Calculated properties

At the r²SCAN level, CaDyNi3P3O in P4/nmm, no. 129 shows an E_f of -1.46 eV/atom.

According to r2SCAN+rVV10, Be4TeSe3 in P-43m, no. 215 has a calculated direct band gap of 2.42 eV.

At the r2SCAN+rVV10 level, Zn3GeP2Se2 in Pm, no. 6 shows a shear elastic modulus of 39 GPa and a tensile modulus of 101 GPa.

According to r²SCAN, Sr2LaO3 in Immm, no. 71 has a polarization-dependent reflectance difference (555 nm) of 8 points.